We ran r2SCAN on orthorhombic YCu₄Al in Cmmm, No. 65 and found that its intraband plasma frequency is 6.00 eV, its Fermi velocity vF (rms) is 6.69 ×10⁵ m/s, its interconnect figure of merit ρλ is 9.63 ×10⁻¹⁶ Ω m², its minimum unscreened plasma frequency is 5.34 eV, its largest principal value of ωp is 6.45 eV and its electrical resistivity times electron mean free path (ρ·λ) for transport along the best axis is 8.46 ×10⁻¹⁶ Ω m². We ran r2SCAN on monoclinic Ca₂InSbO₆ in C2/m, No. 12 and found that its mean Bader effective charge QB of Ca is 1.62 e, its mean Bader effective charge QB of In is 2.00 e, its mean Bader effective charge QB of Sb is 3.07 e and its mean Bader effective charge QB of O is -1.39 e. We ran r2SCAN on LaRhH2 in P4/mmm and found that its mean Bader effective charge QB of La is 1.56 e, its mean Bader effective charge QB of Rh is -0.80 e and its mean Bader effective charge QB of H is -0.38 e. When tetragonal TiTa₂W₃ in P4/mmm, No. 123 is calculated with r2SCAN, the absorptive part of the interband relative permittivity at 3 eV is 17 and the absorptive part of the interband relative permittivity at 5 eV is 20. We ran r²SCAN+rVV10 on C11H9ClN2O4 in P-1 and found that its average QTAIM atomic volume of C is 9.6 Å³, its average QTAIM atomic volume of H is 6.0 Å³, its average QTAIM atomic volume of O is 15.4 Å³, its average QTAIM atomic volume of N is 7.1 Å³ and its average QTAIM atomic volume of Cl is 29.0 Å³. We ran r²SCAN+rVV10 on triclinic C₁₂H₈F₁₂I₂N₂ in P-1, No. 2 and found that its elastic constant C24 is 6.5 GPa, its elastic constant C25 is -2.8 GPa, its elastic constant C26 is -3.0 GPa, its elastic constant C34 is 4.6 GPa, its elastic constant C35 is -4.0 GPa and its elastic constant C36 is -3.6 GPa. We ran r2SCAN on orthorhombic LaPd₂Si in Cmcm, No. 63 and found that its absorptive part of the interband relative permittivity at 3 eV is 12 and its absorptive part of the interband relative permittivity at 5 eV is 7.5. We ran r²SCAN shifted to the HSE06 gap on MnCr2TiSe6 in R3 and found that its static index of refraction (electronic only) is 4.46, its high-frequency dielectric constant is 19.9, its real refractive index (589 nm) is 2.97, its birefringence Δn at long wavelengths is 0.274, its refractive-index anisotropy at 589 nm is 0.250 and its energy at which direct absorption first reaches 1 per micrometre is 0.84 eV.